Relaxed structures from a DFT study of an extra C atom in amorphous W64B20N16

They can include metastable forms, forms that only their symmetry keeps from distorting, and reference structures, such as a clean host or a free molecule. Many lattices were held, and may come from another functional. Learned potentials proposed many of the starting structures, and made any amorphous part.

A cell of the glass after its guest was taken out (22 B, 18 N and 70 W atoms), relaxed in r2SCAN:
110
Lattice="11.5035 0.0284 0.0141 0.0335 10.9705 -0.273 0.0143 -0.2763 10.9662" pbc="T T T"
W 2.296 0.902 0.025
W 4.603 2.175 -0.033
W 7.24 0.226 0.197
B 0.745 6.991 0.222
W 0.123 9.32 0.46
W 10.018 0.795 0.611
W 4.388 7.962 0.561
W 9.925 6.896 0.753
W 4.402 4.773 0.853
B 2.133 7.662 0.962
W 7.213 2.988 1.077
W 6.972 8.404 1.141
W 7.223 5.678 1.209
W 0.653 2.563 1.257
B 2.879 3.055 1.315
W 9.726 3.916 1.28
N 5.934 1.44 1.374
W 2.538 9.834 1.496
W 5.121 10.614 1.586
W 1.602 5.414 1.703
N 7.321 10.318 1.846
W 9.36 9.672 2.047
B 9.092 5.708 2.332
N 0.055 4.03 2.449
N 9.662 0.682 2.59
B 5.907 4.206 2.564
B 5.11 8.565 2.689
W 0.246 0.218 2.765
N 3.397 5.69 2.774
W 0.326 8.015 2.751
W 2.866 1.342 2.987
W 5.444 6.349 3.012
W 3.002 7.712 3.139
W 5.994 2.107 3.405
W 3.744 3.784 3.421
W 8.728 7.535 3.429
N 4.619 0.621 3.611
W 7.916 4.436 3.619
W 10.817 5.552 3.602
B 1.769 9.711 3.605
W 6.872 9.719 3.744
W 8.856 2.019 3.864
W 0.159 2.761 4.092
W 4.014 9.917 4.268
N 7.232 0.768 4.444
W 1.927 5.736 4.537
N 11.197 0.883 4.742
B 10.693 7.604 4.713
W 10.589 9.835 4.698
N 5.123 5.867 4.923
N 7.258 7.974 4.857
N 5.028 2.719 5.178
W 1.67 0.451 5.385
W 2.197 3.133 5.542
B 0.293 4.505 5.501
W 7.08 5.992 5.484
W 1.56 8.398 5.464
W 9.492 4.221 5.705
N 8.931 2.137 5.908
W 6.939 2.876 5.901
W 4.08 7.273 6.05
W 8.146 0.103 6.13
W 8.896 8.183 6.088
W 4.514 4.459 6.214
W 6.13 9.014 6.315
N 9.056 6.098 6.535
W 11.157 6.395 6.511
B 0.414 9.994 6.618
W 10.758 1.07 6.787
W 4.234 1.678 6.919
B 10.018 9.98 6.913
W 3.421 10.129 6.981
W 2.434 5.567 7.411
B 2.541 8.081 7.481
B 0.857 8.529 7.545
N 7.101 10.38 7.538
W 0.373 3.715 7.638
B 6.144 6.995 7.567
B 2.684 3.272 7.763
W 6.817 4.673 7.839
W 9.026 2.716 7.906
W 1.6 1.282 7.989
B 4.67 5.991 7.981
B 9.67 8.843 8.165
N 0.59 5.666 8.27
W 8.921 6.632 8.501
W 4.48 8.222 8.666
W 7.298 8.679 8.768
W 11.353 10.276 8.84
N 2.024 10.669 8.844
W 5.408 -0.165 8.878
W 8.788 0.18 8.865
N 4.833 1.821 8.896
W 4.525 3.907 8.934
N 10.271 3.902 8.925
W 6.841 2.228 9.211
W 11.346 7.4 9.165
W 2.158 8.826 9.7
W 10.995 2.091 9.773
W 6.009 6.271 9.813
W 8.546 4.423 10.006
W 2.171 3.346 10.088
W 2.904 6.004 10.13
W 0.047 4.809 10.224
B 8.72 1.972 10.431
B 6.279 4.056 10.414
W 9.316 8.885 10.378
B 5.73 9.254 10.383
B 8.052 6.865 10.55
B 4.052 9.753 10.546

A cell of the glass after its guest was taken out (22 B, 18 N and 70 W atoms), relaxed in r2SCAN:
110
Lattice="11.5035 0.0284 0.0141 0.0335 10.9705 -0.273 0.0143 -0.2763 10.9662" pbc="T T T"
W 4.574 2.134 -0.021
W 2.275 0.88 0.065
W 7.226 0.207 0.189
B 0.748 6.997 0.192
W 0.104 9.304 0.464
W 9.99 0.754 0.624
W 4.389 7.932 0.599
W 9.919 6.857 0.756
W 4.394 4.733 0.883
B 2.132 7.634 0.976
W 7.189 2.965 1.095
W 6.968 8.382 1.12
W 7.207 5.646 1.221
W 0.641 2.555 1.258
B 2.866 3.032 1.342
W 9.7 3.866 1.305
N 5.91 1.415 1.381
W 2.512 9.814 1.514
W 5.113 10.581 1.592
W 1.582 5.415 1.674
N 7.305 10.29 1.832
W 9.359 9.643 2.052
B 9.074 5.669 2.334
N 0.036 4.001 2.457
N 9.651 0.653 2.608
B 5.894 4.18 2.577
W 0.31 7.989 2.732
B 5.104 8.565 2.728
W 0.242 0.217 2.763
N 3.374 5.66 2.793
W 2.871 1.365 3.042
W 5.442 6.343 3.021
W 2.989 7.682 3.118
W 5.985 2.074 3.425
W 8.718 7.502 3.409
W 3.758 3.776 3.474
N 4.591 0.587 3.597
W 7.893 4.417 3.648
W 10.796 5.517 3.607
B 1.712 9.674 3.613
W 6.905 9.662 3.731
W 8.827 2 3.878
W 0.102 2.744 4.107
W 4.011 9.882 4.321
N 7.239 0.693 4.438
W 1.894 5.718 4.543
N 11.191 0.854 4.738
B 10.678 7.554 4.676
W 10.69 9.777 4.721
N 5.111 5.884 4.938
N 7.278 7.912 4.87
N 4.986 2.795 5.151
W 1.643 0.43 5.369
W 1.598 8.312 5.434
B 0.252 4.485 5.501
W 7.044 5.952 5.536
W 2.149 3.14 5.558
W 9.456 4.202 5.725
N 8.868 2.103 5.919
W 6.874 2.882 5.924
W 8.147 0.045 6.134
W 4.064 7.223 6.072
W 8.938 8.186 6.056
B 4.869 10.726 6.22
W 4.434 4.486 6.253
W 6.116 8.944 6.31
N 9.072 6.086 6.532
W 11.169 6.393 6.489
B 0.494 9.971 6.635
W 10.763 1.057 6.773
W 4.144 1.698 6.945
B 10.081 9.952 6.916
W 2.962 9.838 7.185
W 2.332 5.687 7.476
W 0.281 3.692 7.634
B 6.105 6.957 7.622
B 0.972 8.472 7.557
N 7.179 10.323 7.555
B 2.589 3.36 7.777
W 8.981 2.665 7.917
W 6.79 4.633 7.87
W 1.561 1.31 8.021
B 4.559 6.017 8.042
B 9.677 8.816 8.167
N 0.472 5.617 8.281
W 8.832 6.634 8.477
W 5.388 -0.182 8.681
W 4.434 8.227 8.69
W 7.271 8.678 8.816
W 8.836 0.134 8.878
N 4.765 1.788 8.914
W 4.482 3.878 8.942
W 11.392 10.258 8.852
N 2.022 10.654 8.939
N 10.22 3.855 8.954
W 11.352 7.399 9.147
W 6.798 2.186 9.23
W 10.967 2.072 9.809
W 5.99 6.225 9.831
W 2.138 8.73 9.768
W 8.517 4.41 10.011
W 2.153 3.334 10.125
W 2.951 6.029 10.104
W 11.52 4.825 10.245
B 8.681 1.922 10.438
B 6.248 4.02 10.41
W 9.313 8.848 10.379
B 5.688 9.275 10.366
B 8.044 6.824 10.559
B 4.024 9.731 10.593

A cell of the glass with one added C atom (22 B, 1 C, 18 N and 70 W atoms), relaxed in r2SCAN:
111
Lattice="11.411 -0.1026 -0.0282 -0.1037 10.9608 -0.0162 -0.029 -0.0163 11.1106" pbc="T T T"
B 6.472 10.78 0.073
W 1.272 1.165 0.155
W 10.482 2.864 0.503
W 5.133 9.054 0.49
W 7.82 8.938 0.638
N 2.518 5.022 0.668
W 3.313 3.107 0.771
B 10.422 0.673 0.878
B 1.327 9.777 0.97
W 9.359 5.788 1.294
W 11.055 7.917 1.255
B 1.011 3.023 1.515
N 7.393 5.147 1.463
B -0.083 10.521 1.522
W 5.979 6.646 1.636
W 2.785 8.128 1.592
W 5.61 3.996 1.763
W 0.64 5.439 1.789
W 3.166 0.016 1.915
N 6.743 2.257 1.93
W 5.968 0.277 2.147
W 8.678 1.807 2.141
B 2.054 1.956 2.337
B 8.965 7.787 2.304
W 9.314 10.107 2.448
B 10.133 3.8 2.466
W 3.228 5.563 2.582
B 4.457 9.34 2.67
W 11.35 1.263 3.009
W 0.801 9.624 3.266
W 3.924 2.631 3.394
W 8.006 4.63 3.395
C 8.925 6.559 3.356
W 6.61 9.023 3.406
B 7.715 0.213 3.706
N 6.09 7.039 3.687
B 2.966 9.487 3.661
W 1.149 3.639 3.767
W 6.481 2.264 4
W 1.517 7.253 4.002
W 10.569 5.404 4.136
B 9.374 0.617 4.225
N 3.183 4.354 4.19
W 10.168 8.066 4.229
W 5.312 5.187 4.267
W 2.221 0.88 4.402
W 4.262 7.773 4.356
W 9.571 2.834 4.48
W 4.669 10.868 4.47
W 7.625 6.82 5.112
W 8.385 9.743 5.261
N 0.065 6.907 5.419
W 10.998 10.545 5.503
N 5.986 1.021 5.642
B 11.306 3.869 5.566
N 2.62 7.593 5.691
W 7.075 4.019 5.928
W 2.686 3.524 5.988
N 9.143 7.922 6.004
W 2.574 9.669 6.018
W 7.947 1.238 6.059
W 0.526 1.98 6.286
B 4.788 4.481 6.359
W 5.596 9.124 6.494
N 2.018 5.281 6.609
B 2.658 1.245 6.724
B 3.74 7.66 6.678
W 4.921 2.27 6.784
N 0.702 9.348 6.775
W 5.596 6.493 6.876
W 9.591 3.568 6.991
W 10.109 6.299 6.964
N 7.325 10.247 7.141
W 1.352 7.041 7.213
W 7.992 8.211 7.628
N 8.978 1.811 7.747
B 5.71 4.337 7.806
W 0.616 4.423 7.814
W 7.77 5.512 8.013
W 3.811 10.902 8.018
W 3.397 5.17 8.145
W 10.677 8.652 8.056
W 9.136 10.754 8.143
W 0.961 0.055 8.247
W 7.333 2.781 8.57
B 5.485 1.402 8.82
W 2.43 2.42 8.774
W 4.189 7.893 8.941
W 10.763 1.952 8.986
N 1.566 5.921 8.986
B 5.459 5.685 9.06
W 6.317 10.051 9.085
N 0.724 9.362 9.345
N 2.449 0.539 9.53
W 9.742 4.506 9.585
B 8.507 9.174 9.626
W 4.745 3.502 9.696
N 4.301 9.725 9.737
W 6.649 7.401 9.843
W 9.419 7.076 9.917
W 1.109 7.627 10.151
W 1.092 4.283 10.384
B 8.511 2.83 10.512
W 4.207 0.613 10.637
W 7.137 4.84 10.595
W 10.63 9.817 10.564
W 8.592 0.481 10.671
N 2.991 7.5 10.717
B 11.05 5.928 10.934
W 6.382 2.059 11.024
W 4.233 5.894 11.016

A cell of the glass after its guest was taken out (22 B, 18 N and 70 W atoms), relaxed in r2SCAN:
110
Lattice="11.411 -0.1026 -0.0282 -0.1037 10.9608 -0.0162 -0.029 -0.0163 11.1106" pbc="T T T"
W 1.268 1.167 0.164
B 6.565 10.657 0.156
W 10.493 2.863 0.502
N 2.557 5.052 0.645
W 7.994 8.743 0.636
W 5.2 9.024 0.556
W 3.288 3.146 0.783
B 10.423 0.674 0.904
B 1.275 9.703 0.961
W 9.324 5.702 1.147
N 7.444 4.916 1.392
W 10.932 7.848 1.364
B 1.014 3.024 1.51
B -0.078 10.522 1.529
W 2.792 8.14 1.571
W 5.6 4.011 1.73
W 0.63 5.429 1.763
W 6.321 6.583 1.752
W 3.172 0.009 1.917
N 6.71 2.253 1.898
W 8.678 1.831 2.103
W 5.919 0.315 2.163
B 2.046 1.959 2.357
B 10.146 3.878 2.434
W 9.296 10.111 2.431
B 8.861 7.559 2.514
W 3.195 5.576 2.583
B 4.482 9.352 2.701
W 11.344 1.244 3.036
W 8.053 4.634 3.342
W 6.717 9.001 3.313
W 0.8 9.629 3.272
W 3.92 2.653 3.38
B 7.706 0.211 3.675
N 6.011 7.086 3.708
B 2.967 9.497 3.668
W 1.131 3.66 3.77
W 6.484 2.295 3.989
W 10.541 5.507 4.021
W 1.548 7.295 4.033
B 9.358 0.645 4.196
N 3.173 4.377 4.2
W 5.291 5.194 4.242
W 10.159 8.135 4.256
W 2.234 0.883 4.426
W 4.273 7.857 4.444
W 9.589 2.862 4.486
W 4.685 10.882 4.485
W 7.683 6.768 4.894
W 8.387 9.777 5.258
N 0.062 6.968 5.393
B 11.244 4.004 5.539
W 10.969 10.614 5.494
N 5.991 1.053 5.633
N 2.626 7.64 5.743
W 7.083 4.028 5.907
N 9.062 7.893 5.942
W 7.951 1.258 6.05
W 2.699 3.551 5.997
W 2.512 9.721 6.03
W 0.537 2.071 6.266
B 4.81 4.491 6.356
N 2.03 5.315 6.606
W 5.5 9.214 6.617
B 2.665 1.26 6.736
B 3.738 7.589 6.747
W 4.93 2.285 6.797
N 0.661 9.374 6.771
W 10.096 6.288 6.894
W 5.637 6.508 6.86
W 9.585 3.559 6.993
N 7.287 10.215 7.128
W 1.329 7.063 7.208
W 7.967 8.19 7.584
N 8.992 1.808 7.751
B 5.729 4.347 7.809
W 0.617 4.447 7.799
W 7.792 5.498 7.993
W 10.65 8.666 8.046
W 3.792 10.889 8.024
W 9.082 10.753 8.132
W 3.41 5.216 8.159
W 0.932 0.074 8.254
W 7.318 2.731 8.549
B 5.451 1.393 8.836
W 2.406 2.431 8.778
W 10.762 1.961 9.003
N 1.564 5.947 8.977
W 4.213 7.906 8.973
B 5.459 5.7 9.051
W 6.304 10.047 9.162
N 0.696 9.368 9.335
N 2.411 0.553 9.55
W 9.753 4.48 9.576
B 8.514 9.14 9.594
W 4.739 3.506 9.72
N 4.289 9.714 9.804
W 9.472 7.067 9.857
W 6.681 7.381 9.857
W 1.085 7.652 10.195
W 1.119 4.319 10.37
B 8.507 2.787 10.517
W 7.103 4.734 10.515
W 10.616 9.807 10.588
W 8.607 0.445 10.679
W 4.155 0.58 10.663
N 2.981 7.472 10.733
B 11.067 5.928 10.902
W 6.385 1.959 10.996
W 4.322 5.951 11.071

A cell of the glass after its guest was taken out (22 B, 18 N and 70 W atoms), relaxed in r2SCAN:
110
Lattice="11.411 -0.1026 -0.0282 -0.1037 10.9608 -0.0162 -0.029 -0.0163 11.1106" pbc="T T T"
W 1.26 1.16 0.157
B 6.58 10.627 0.171
W 10.49 2.853 0.497
N 2.56 5.055 0.635
W 5.208 9.027 0.563
W 8.047 8.677 0.664
W 3.272 3.147 0.791
B 10.416 0.672 0.91
B 1.261 9.705 0.95
W 9.338 5.664 1.137
N 7.444 4.907 1.387
W 10.928 7.822 1.399
B 1.006 3.021 1.512
W 2.79 8.148 1.539
B -0.082 10.534 1.53
W 5.594 4.012 1.714
W 0.66 5.429 1.724
W 6.318 6.579 1.754
W 3.179 0 1.917
N 6.702 2.257 1.901
W 8.674 1.833 2.11
W 5.919 0.322 2.168
B 2.038 1.956 2.365
B 10.171 3.852 2.448
W 9.292 10.126 2.442
W 3.211 5.582 2.584
B 8.897 7.45 2.578
B 4.496 9.354 2.703
W 11.332 1.273 3.045
W 8.063 4.667 3.344
W 6.734 9.001 3.319
W 0.816 9.65 3.256
W 3.911 2.665 3.383
B 7.706 0.217 3.692
N 6.042 7.085 3.719
B 2.973 9.486 3.666
W 1.076 3.682 3.78
W 10.569 5.578 3.942
W 6.48 2.302 3.991
W 1.594 7.311 4.003
B 9.356 0.69 4.205
N 3.156 4.387 4.194
W 5.323 5.197 4.244
W 10.195 8.163 4.272
W 2.245 0.888 4.428
W 4.293 7.849 4.44
W 9.557 2.919 4.516
W 4.685 10.885 4.482
W 7.728 6.806 4.919
W 8.426 9.8 5.272
N 0.105 7.004 5.359
W 10.982 10.643 5.476
N 5.979 1.059 5.634
B 11.12 4.133 5.582
N 2.641 7.639 5.737
W 7.098 4.031 5.91
W 2.705 3.562 5.987
N 9.152 7.927 6.006
W 2.545 9.719 6.035
W 7.931 1.248 6.055
W 0.519 2.128 6.234
B 4.81 4.499 6.355
N 2.032 5.317 6.596
W 5.523 9.194 6.621
B 2.625 1.259 6.731
B 3.743 7.598 6.746
N 0.674 9.382 6.748
W 4.919 2.293 6.797
W 10.125 6.17 6.776
W 5.643 6.509 6.863
W 9.552 3.47 7.06
N 7.292 10.211 7.146
W 1.331 7.071 7.187
W 7.973 8.176 7.586
N 8.936 1.744 7.8
B 5.724 4.349 7.811
W 0.603 4.456 7.783
W 7.8 5.493 7.991
W 10.653 8.649 8.011
W 3.771 10.905 8.033
W 0.924 0.069 8.226
W 3.403 5.205 8.155
W 9.079 10.716 8.158
W 7.281 2.744 8.562
B 5.444 1.388 8.84
W 2.396 2.433 8.769
W 10.769 1.926 9.008
N 1.556 5.942 8.958
W 4.211 7.909 8.969
B 5.454 5.698 9.051
W 6.286 10.042 9.168
N 0.673 9.372 9.316
N 2.403 0.551 9.534
W 9.746 4.463 9.592
B 8.49 9.121 9.618
W 4.724 3.501 9.725
W 9.482 7.062 9.841
N 4.276 9.715 9.807
W 6.677 7.376 9.877
W 1.069 7.649 10.166
W 1.111 4.31 10.357
B 8.492 2.786 10.533
W 7.088 4.728 10.518
W 10.614 9.806 10.585
W 8.598 0.438 10.696
W 4.141 0.585 10.662
N 2.959 7.466 10.713
B 11.068 5.931 10.884
W 6.381 1.944 10.998
W 4.314 5.957 11.066

A cell of the glass with one added C atom (22 B, 1 C, 18 N and 70 W atoms), relaxed in r2SCAN:
111
Lattice="11.411 -0.1026 -0.0282 -0.1037 10.9608 -0.0162 -0.029 -0.0163 11.1106" pbc="T T T"
B 6.466 10.707 0.087
W 1.236 1.171 0.182
W 10.453 2.879 0.532
W 5.11 9.042 0.48
N 2.487 5.013 0.67
W 7.905 8.803 0.666
W 3.264 3.096 0.795
B 10.38 0.682 0.904
B 1.268 9.755 0.967
W 9.281 5.755 1.221
W 10.951 7.864 1.349
N 7.349 5.097 1.462
B 11.286 10.425 1.503
B 0.969 3.011 1.573
W 5.988 6.663 1.649
W 2.76 8.123 1.559
W 0.613 5.413 1.745
W 5.568 3.995 1.772
W 3.179 -0.004 1.921
N 6.675 2.219 1.929
W 5.979 0.216 2.144
W 8.641 1.842 2.135
B 2.009 1.928 2.373
B 10.039 3.876 2.474
B 8.944 7.681 2.479
W 9.275 10.122 2.466
W 3.217 5.547 2.578
B 4.489 9.301 2.664
W 11.3 1.283 3.049
W 0.807 9.666 3.252
W 3.879 2.621 3.401
W 7.913 4.611 3.388
W 6.681 8.954 3.426
B 2.97 9.451 3.643
B 7.692 0.198 3.722
N 6.139 6.957 3.712
W 1.007 3.669 3.831
W 6.445 2.258 3.984
W 10.527 5.595 3.952
W 1.531 7.307 3.966
B 9.333 0.681 4.225
N 3.12 4.348 4.18
W 5.244 5.129 4.344
W 4.281 7.727 4.333
W 10.177 8.195 4.276
W 2.205 0.886 4.44
W 9.521 2.885 4.542
W 4.659 10.838 4.45
W 7.705 6.773 5.113
W 8.411 9.796 5.314
N 0.073 6.989 5.369
B 8.946 4.906 5.477
W 10.979 10.642 5.484
N 5.932 1.003 5.641
B 11.056 4.156 5.614
N 2.62 7.592 5.664
W 2.685 3.526 5.984
W 6.977 3.948 5.968
N 9.196 7.956 6.049
W 2.581 9.671 6.029
W 7.88 1.236 6.083
W 0.419 2.127 6.275
C 4.767 4.476 6.423
W 5.575 9.12 6.512
N 1.997 5.291 6.594
B 3.738 7.665 6.644
B 2.527 1.23 6.731
N 0.685 9.398 6.75
W 4.861 2.231 6.785
W 10.137 6.207 6.883
W 5.586 6.495 6.874
W 9.514 3.426 7.131
W 1.361 7.064 7.194
N 7.28 10.215 7.18
W 7.964 8.17 7.62
B 5.621 4.351 7.806
W 0.558 4.451 7.786
N 8.825 1.719 7.859
W 7.756 5.496 8.01
W 10.651 8.656 8.008
W 3.754 10.909 8.035
W 3.346 5.155 8.136
W 0.903 0.066 8.236
W 9.086 10.707 8.176
W 7.206 2.783 8.601
B 5.447 1.373 8.83
W 2.357 2.415 8.751
W 4.122 7.891 8.905
N 1.528 5.913 8.976
W 10.727 1.91 9.069
B 5.384 5.696 9.053
W 6.264 10 9.114
N 0.665 9.37 9.326
N 2.39 0.546 9.531
W 9.692 4.492 9.623
B 8.467 9.145 9.635
W 4.676 3.495 9.728
N 4.247 9.71 9.742
W 9.419 7.084 9.904
W 6.603 7.384 9.852
W 1.049 7.635 10.146
W 1.062 4.304 10.371
W 4.13 0.599 10.648
B 8.446 2.825 10.567
W 7.054 4.843 10.58
W 10.596 9.816 10.579
W 8.548 0.451 10.711
N 2.932 7.481 10.7
B 11.02 5.933 10.917
W 6.325 2.02 11.036
W 4.196 5.905 11.034

A cell of the glass after its guest was taken out (22 B, 18 N and 70 W atoms), relaxed in r2SCAN:
110
Lattice="11.411 -0.1026 -0.0282 -0.1037 10.9608 -0.0162 -0.029 -0.0163 11.1106" pbc="T T T"
B 6.469 10.696 0.101
W 1.232 1.16 0.183
W 10.454 2.883 0.517
W 5.132 9.026 0.498
N 2.517 5.022 0.65
W 7.922 8.773 0.686
W 3.275 3.119 0.805
B 10.381 0.681 0.913
B 1.263 9.736 0.961
W 9.284 5.738 1.185
N 7.371 5.026 1.412
W 10.935 7.843 1.375
B 0.98 3.009 1.547
B 11.293 10.427 1.499
W 2.76 8.114 1.55
W 0.635 5.421 1.731
W 6.081 6.612 1.71
W 5.569 3.985 1.77
W 3.167 -0.012 1.929
N 6.672 2.212 1.923
W 5.974 0.224 2.148
W 8.633 1.831 2.125
B 2.018 1.938 2.373
B 10.079 3.881 2.457
B 8.908 7.629 2.525
W 9.278 10.125 2.465
W 3.196 5.556 2.599
B 4.481 9.299 2.674
W 11.303 1.285 3.046
W 0.806 9.654 3.249
W 7.964 4.626 3.349
W 3.873 2.641 3.423
W 6.686 8.969 3.414
B 2.966 9.441 3.645
B 7.688 0.211 3.734
W 1.003 3.681 3.8
N 6.083 7.024 3.756
W 10.543 5.607 3.934
W 6.431 2.28 3.986
W 1.56 7.31 3.999
B 9.335 0.683 4.234
N 3.192 4.382 4.238
W 5.324 5.147 4.236
W 10.185 8.192 4.281
W 2.216 0.885 4.436
W 4.271 7.779 4.413
W 9.516 2.889 4.519
W 4.672 10.843 4.468
W 7.739 6.783 5.045
W 8.426 9.803 5.316
B 8.965 4.922 5.448
N 0.079 6.993 5.372
W 10.989 10.63 5.47
B 11.059 4.15 5.603
N 5.896 1.057 5.652
N 2.625 7.606 5.722
W 2.631 3.502 5.981
W 7.001 3.975 5.961
W 2.563 9.686 6.018
W 7.852 1.237 6.064
N 9.185 7.959 6.051
W 0.439 2.151 6.263
N 2.007 5.274 6.592
W 5.508 9.113 6.596
B 2.522 1.214 6.736
B 3.704 7.446 6.744
W 4.805 2.325 6.795
N 0.675 9.393 6.753
W 10.125 6.213 6.877
W 5.629 6.469 6.861
W 9.5 3.427 7.107
W 1.33 7.053 7.207
N 7.248 10.207 7.161
W 7.949 8.183 7.619
N 8.855 1.704 7.815
B 5.63 4.35 7.758
W 0.535 4.461 7.798
W 7.766 5.5 8
W 10.645 8.668 8.015
W 3.745 10.902 8.024
W 3.344 5.247 8.141
W 0.897 0.077 8.233
W 9.066 10.707 8.186
W 7.239 2.735 8.613
B 5.391 1.396 8.818
W 2.349 2.421 8.752
W 10.712 1.904 9.048
B 5.416 5.67 9.033
N 1.531 5.933 8.983
W 4.169 7.9 8.958
W 6.236 10.059 9.113
N 0.654 9.38 9.332
N 2.37 0.563 9.54
W 9.676 4.479 9.611
B 8.421 9.143 9.649
W 4.657 3.501 9.653
N 4.231 9.725 9.772
W 9.435 7.093 9.888
W 6.614 7.373 9.865
W 1.045 7.652 10.168
W 1.07 4.306 10.369
W 7.05 4.787 10.545
B 8.455 2.781 10.552
W 10.573 9.807 10.587
W 8.546 0.449 10.72
W 4.11 0.603 10.651
N 2.938 7.466 10.707
B 11.021 5.927 10.902
W 6.29 2.014 11.021
W 4.24 5.908 11.043
